Computed values

Compound; Symmetry; Case; Method; Remark; Ionization potential (IP) [eV]
LaNiO₆I; P312; (112̄0) face, slab thickness = 7.8 Å; r2SCAN+rVV10; -; 5.82
PdCrO4; I41md; (110) surface, 4.5 Å film; LDA; -; 7.03
Ni₂Ge₃O₈; C2/m; (100) face, slab thickness = 14.1 Å; HSE06; -; 6.48
ordered Cd₀.₇₅Hg₀.₂₅S₀.₅Se₀.₅; R3m; (112̄0) face, slab thickness = 10.5 Å; HSE12; -; 6.44
ordered Sc₀.₅Al₀.₅N; P4/nmm; (100) face, slab thickness = 12.3 Å; PBEsol; -; 3.94
ordered NaIn₀.₅Ga₀.₅Se₂; I4̄; (100) face, slab thickness = 10.1 Å; HSE06; -; 5.94
ordered Sc₀.₂₅In₀.₂₅Al₀.₅N; P3m1; (112̄0) face, slab thickness = 5.0 Å; LDA; -; 4.87
Cs₂HgClBr₃; Immm; (100) face, slab thickness = 5.4 Å; r2SCAN; -; 5.79
GeSi₂; I4₁/amd; (100) face, 7.8 Å layer with hydrogen surface passivation; PBEsol; -; 4.60
ordered Zr₀.₇₅Ti₀.₂₅SSe; -; sheet; PBEsol; -; 5.59
hafnon (hafnium silicate); -; (110) face, slab thickness = 7.0 Å; vdW-DF-C09; -; 7.80
ordered AlP₀.₈As₀.₂; Cm; (010) face, slab thickness = 3.9 Å; TM; -; 6.02
ordered Cd₀.₄Zn₀.₆Se₀.₄Te₀.₆; Cm; (010) face, slab thickness = 8.6 Å; r2SCAN; -; 5.68
CdVO₃; Pnma; (100) face, slab thickness = 21.4 Å; r2SCAN+D3(BJ); -; 3.99
MgPbSnSe₃; P3m1; (112̄0) face, slab thickness = 8.3 Å; PBEsol; -; 4.77
1T-hafnium diselenide; P3̄m1; sheet, 4L; LDA; -; 5.72
radium oxide; P6₃/mmc; (112̄0) face, slab thickness = 15.5 Å; TASK; -; 1.45
Ga₂AlB₂As₅; R3m; (112̄0) face, slab thickness = 7.5 Å; HSE06; -; 5.52
MnTeMoO₆; -; neutral O vacancy (site 3 of 3) in a sheet, supercell of 36 atoms; HSE06; doubtful; 6.52
Sr₂CrN₃; P1̄; (001) face, slab thickness = 18.1 Å; r2SCAN; -; 3.30
CoC₄N₂H₄Cl₂; -; neutral C vacancy in a sheet, supercell of 26 atoms; r2SCAN+rVV10; doubtful; 5.39
K₄ZnSb₂; R3̄m; (101̄0) face, slab thickness = 8.6 Å; HISS+SOC; -; 2.58
hexagonal perovskite barium nickelate; -; (112̄0) face, slab thickness = 5.6 Å; PBEsol; -; 4.44
InAlAsSb; R3m; (11-20) surface, 6.5 Å film; HISS; -; 5.51
Ba₂MgP₂; Cmc2₁; (100) face, slab thickness = 6.6 Å; r2SCAN; -; 3.14
CsMnBiCl₆; P312; (112̄0) face, slab thickness = 13.7 Å; PBEsol; -; 5.66
ordered Mg₀.₄Zn₀.₆S₀.₂Se₀.₈; Cm; (010) face, slab thickness = 8.1 Å; HSE06; -; 6.64
AuGaSe₂; P4₂/m; (101) face, slab thickness = 17.6 Å; HSE06; -; 6.56
silver aluminum selenide; R3̄m; (112̄0) face, slab thickness = 5.6 Å; SCAN; -; 5.81
Janus SnSSe; P3m1; sheet, 3 layers; r2SCAN+D3(BJ); doubtful; 6.68
CdZn₂SeTe₂; I4̄m2; (100) face, slab thickness = 6.4 Å; PBEsol+D3; -; 5.18
Ag₂SnS₂Se; Cmc2₁; (100) face, slab thickness = 6.1 Å; HISS+SOC; -; 6.79